Simulation summary

Q: What does rev-vdW-DF2 give for BInNP (space group P-6m2)?
A: The average DOS within approximately ±0.2 eV of the Fermi level is 0.866 states/eV per atom.